First-principles data

[DFT (LDA)] IrPd2NiGe2 [P-4m2], -0.8% uniaxial strain along [001]: density of states within about 0.2 eV of the Fermi level = 0.393 states/eV per atom
[DFT (r2SCAN)] TiTaRuCo [Pmmm]: density of states within about 0.2 eV of the Fermi level = 0.452 states/eV per atom, mean Fermi velocity = 4.393 10⁵ m/s, spin polarisation near the Fermi level = 50.62 %, largest spin moment on one atom = 1.576 μB
[DFT (r2SCAN)] TiSeTe [P-6m2]: density of states within about 0.2 eV of the Fermi level = 0.433 states/eV per atom
[vdW-DF-cx] InPbTe [R-3m], at p = 6 GPa: density of states within about 0.2 eV of the Fermi level = 0.365 states/eV per atom
[DFT (LDA)] AgCo2Al6 [P4/mmm], at p = 4 GPa: density of states within about 0.2 eV of the Fermi level = 0.569 states/eV per atom
[rev-vdW-DF2] PbCdTe2 [P-6m2], at p = 1.5 GPa: density of states within about 0.2 eV of the Fermi level = 0.425 states/eV per atom
[LDA (VWN)] TaMoSe3Te [P3m1]: density of states within about 0.2 eV of the Fermi level = 0.594 states/eV per atom
[rVV10] HgBiO2 [P4mm], at p = 8 GPa: density of states within about 0.2 eV of the Fermi level = 0.950 states/eV per atom, mean Fermi velocity = 1.600 10⁵ m/s
[DFT (r2SCAN)] ScBiFe2O6 [C2/m]: density of states within about 0.2 eV of the Fermi level = 0.323 states/eV per atom, spin polarisation near the Fermi level = -30.39 %, largest spin moment on one atom = 2.680 μB
[DFT (PBE)] B2 MgAg [Pm-3m], at p = 16 GPa: density of states within about 0.2 eV of the Fermi level = 0.263 states/eV per atom, mean Fermi velocity = 13.12 10⁵ m/s
[DFT (PBE)] Si2CGe [Cm], +2% biaxial strain in the (010) plane, other dimensions held (remark: doubtful: the k-mesh, or the interpolation on it, may be too coarse): density of states within about 0.2 eV of the Fermi level = 0.140 states/eV per atom
[DFT (PBEsol)] B2NAs [Cm]: density of states within about 0.2 eV of the Fermi level = 0.202 states/eV per atom, mean Fermi velocity = 5.126 10⁵ m/s